formula & system & functional & remark & result \\
\hline
amorphous In-Ga-Zn oxide (In:Ga:Zn = 2:3:1) & O atom (bonded to 1 In and 2 Ga; 3.08 Å from the defect) at an O vacancy holding one H (charge +1; as H on metal; the missing O was bonded to 1 In and 2 Ga; nearest metals Ga at 1.8 Å, In at 1.9 Å, Ga at 2.8 Å, Ga at 3.3 Å and Ga at 3.4 Å) & DFT-r2SCAN & not checked against measurements; a learned potential made the glass; without the cell's charged background, about 0.2 eV higher per unit of positive charge; with the core hole its sign may differ & initial-state O 1s binding-energy shift (relative to its element's mean in the defect-free film) 0.10 eV; initial-state O 1s binding-energy shift (relative to the same atom without the defect) 0.13 eV \\
amorphous In-Ga-Zn oxide (In:Ga:Zn = 3:2:1) & O atom (bonded to 2 In and 1 Ga; 3.00 Å from the defect) at an O vacancy (charge +2; the missing O was bonded to 1 In, 1 Ga and 1 Zn; nearest metals Ga at 2.1 Å, Zn at 2.1 Å, In at 2.2 Å, Ga at 3.1 Å and Ga at 3.3 Å) & DFT-r2SCAN & not checked against measurements; a learned potential made the glass; without the cell's charged background, about 0.2 eV higher per unit of positive charge; with the core hole its sign may differ & initial-state O 1s binding-energy shift (relative to its element's mean in the defect-free film) 0.30 eV; initial-state O 1s binding-energy shift (relative to the same atom without the defect) 0.33 eV \\
amorphous In-Ga-Zn oxide (In:Ga:Zn = 1:4:1) & O atom (bonded to 2 In and 2 Ga; to 1 In and 2 Ga without the defect; 3.33 Å from the defect) at an O vacancy holding one H (charge +1; as H on metal; the missing O was bonded to 1 In, 2 Ga and 1 Zn; nearest metals Ga at 1.8 Å, In at 2.3 Å, Ga at 2.8 Å, Zn at 2.9 Å and Zn at 3.2 Å) & DFT-r2SCAN & not checked against measurements; a learned potential made the glass; without the cell's charged background, about 0.2 eV higher per unit of positive charge; with the core hole its sign may differ & initial-state O 1s binding-energy shift (relative to its element's mean in the defect-free film) -0.04 eV; initial-state O 1s binding-energy shift (relative to the same atom without the defect) 0.45 eV \\
indium gallium oxide (amorphous, 1 In per 1 Ga) & O atom (bonded to 4 In; to 3 In without the defect; 3.02 Å from the defect) at an O vacancy with one H 3.2 Å away (charge -1; as H on metal; the missing O was bonded to 3 In and 1 Ga; the metals nearest to the vacant site are Ga at 1.7 Å, In at 1.8 Å, In at 2.5 Å, Ga at 3.6 Å and Ga at 3.7 Å) & DFT-r2SCAN & not checked against measurements; a learned potential made the glass; metals trap two of the electrons, and in HSE06 such forms are almost never as stable as charge +1; without the cell's charged background, about 0.2 eV higher per unit of positive charge; with the core hole its sign may differ & initial-state O 1s binding-energy shift (relative to its element's mean in the defect-free film) -0.20 eV; initial-state O 1s binding-energy shift (relative to the same atom without the defect) 0.31 eV \\
indium zinc oxide (amorphous, 1 In per 5 Zn) & O atom (bonded to 1 In and 3 Zn; 3.38 Å from the defect) at interstitial H (charge +1; as a hydroxyl; nearest metals Zn at 2.4 Å, Zn at 2.4 Å, Zn at 2.5 Å, In at 2.7 Å and Zn at 2.7 Å) & DFT-r2SCAN & not checked against measurements; a learned potential made the glass; without the cell's charged background, about 0.2 eV higher per unit of positive charge; with the core hole its sign may differ & initial-state O 1s binding-energy shift (relative to its element's mean in the defect-free film) -0.21 eV; initial-state O 1s binding-energy shift (relative to the same atom without the defect) 0.06 eV \\
amorphous In2O3 & O atom (neighbours In at 2.12 Å (which has 4 O), In at 2.15 Å (6 O), In at 2.32 Å (6 O), In at 2.35 Å (6 O); 3.56 Å from the defect) at interstitial H (charge -1; as H on metal; nearest metals In at 2.0 Å, In at 2.1 Å, In at 2.4 Å, In at 2.8 Å and In at 3.3 Å) & DFT-r2SCAN & not checked against measurements; a learned potential made the glass; usually not the lowest form at this charge; without the cell's charged background, about 0.2 eV higher per unit of positive charge; with the core hole its sign may differ & initial-state O 1s binding-energy shift (relative to its element's mean in the defect-free film) 0.10 eV; initial-state O 1s binding-energy shift (relative to the same atom without the defect) -0.36 eV \\
amorphous mixed oxide of indium, gallium and zinc in the atomic proportions 2:1:3 & O vacancy holding two H (charge 0) & DFT-r2SCAN & not checked against measurements; a learned potential made the glass; with the core hole its sign may differ & initial-state O 1s binding-energy shift (averaged over the O within 4 Å of the defect, relative to the same atoms without it, mean over 7 sites) 0.02 eV; initial-state O 1s binding-energy shift (averaged over the O within 4 Å of the defect, relative to the same atoms without it, lowest of 7 sites) -0.10 eV; initial-state O 1s binding-energy shift (averaged over the O within 4 Å of the defect, relative to the same atoms without it, highest of 7 sites) 0.14 eV; scatter (1σ) of the initial-state O 1s binding-energy shift (among 7 sites, each averaged over the O within 4 Å of the defect, relative to the same atoms without it) 0.08 eV \\
amorphous In-Ga oxide (In:Ga = 1:2) & O atom (neighbours Ga at 1.95 Å (which has 5 O), Ga at 1.99 Å (6 O), In at 2.13 Å (6 O), Ga at 2.34 Å (5 O); 2.4 Å from the defect) at interstitial H (charge -1; as H on metal; nearest metals Ga at 1.7 Å, Ga at 1.9 Å, In at 3.3 Å, Ga at 3.4 Å and Ga at 3.4 Å) & DFT-r2SCAN & not checked against measurements; a learned potential made the glass; usually not the lowest form at this charge; without the cell's charged background, about 0.2 eV higher per unit of positive charge; with the core hole its sign may differ & initial-state O 1s binding-energy shift (relative to its element's mean in the defect-free film) -0.60 eV; initial-state O 1s binding-energy shift (relative to the same atom without the defect) -0.67 eV \\
indium gallium oxide (amorphous, 2 In per 1 Ga) & O atom (bonded to 3 In and 1 Ga; to 2 In and 1 Ga without the defect; 2.74 Å from the defect) at an O vacancy with one H 2.6 Å away (charge -1; as H on metal; the missing O was bonded to 2 In and 1 Ga; the metals nearest to the vacant site are In at 1.4 Å, In at 1.9 Å, Ga at 2.2 Å, In at 3.4 Å and In at 3.4 Å) & DFT-r2SCAN & not checked against measurements; a learned potential made the glass; metals trap two of the electrons, and in HSE06 such forms are almost never as stable as charge +1; without the cell's charged background, about 0.2 eV higher per unit of positive charge; with the core hole its sign may differ & initial-state O 1s binding-energy shift (relative to its element's mean in the defect-free film) -0.76 eV; initial-state O 1s binding-energy shift (relative to the same atom without the defect) -0.62 eV \\
amorphous Ga-Zn oxide (Ga:Zn = 5:1) & O atom (of a hydroxyl; neighbours Ga at 2.02 Å (which has 5 O), Ga at 2.04 Å (5 O); H at 0.967 Å; 0.97 Å from the defect) at interstitial H (charge -1; as a hydroxyl; nearest metals Ga at 2.4 Å, Ga at 2.5 Å, Ga at 2.9 Å, Ga at 3.0 Å and Ga at 3.2 Å) & DFT-r2SCAN & not checked against measurements; a learned potential made the glass; metals trap two of the electrons; includes a lasting rearrangement of the glass; without the cell's charged background, about 0.2 eV higher per unit of positive charge; with the core hole its sign may differ & initial-state O 1s binding-energy shift (relative to its element's mean in the defect-free film) -0.19 eV; initial-state O 1s binding-energy shift (relative to the same atom without the defect) -0.80 eV \\
amorphous mixed oxide of indium, gallium and zinc in the atomic proportions 4:2:3 & O atom (neighbours In at 2.04 Å (which has 5 O), In at 2.07 Å (5 O), In at 2.13 Å (5 O); 3.8 Å from the defect) at an O vacancy with one H 2.2 Å away (charge -1; as H on metal; the missing O was bonded to 1 In, 1 Ga and 2 Zn; the metals nearest to the vacant site are Zn at 1.4 Å, Ga at 1.5 Å, Zn at 2.0 Å, In at 2.4 Å and Zn at 3.4 Å) & DFT-r2SCAN & not checked against measurements; a learned potential made the glass; it may ionize in a larger cell; metals trap two of the electrons, and in HSE06 such forms are almost never as stable as charge +1; without the cell's charged background, about 0.2 eV higher per unit of positive charge; with the core hole its sign may differ & initial-state O 1s binding-energy shift (relative to its element's mean in the defect-free film) -0.16 eV; initial-state O 1s binding-energy shift (relative to the same atom without the defect) -0.49 eV \\
a-Ga$_2$O$_3$ & O atom (bonded to 3 Ga; 2.73 Å from the defect) at interstitial H (charge -1; as a hydroxyl; nearest metals Ga at 2.4 Å, Ga at 2.4 Å, Ga at 2.6 Å, Ga at 2.6 Å and Ga at 2.6 Å) & DFT-r2SCAN & not checked against measurements; a learned potential made the glass; metals trap two of the electrons; includes a lasting rearrangement of the glass; without the cell's charged background, about 0.2 eV higher per unit of positive charge; with the core hole its sign may differ & initial-state O 1s binding-energy shift (relative to its element's mean in the defect-free film) -0.12 eV; initial-state O 1s binding-energy shift (relative to the same atom without the defect) -0.29 eV \\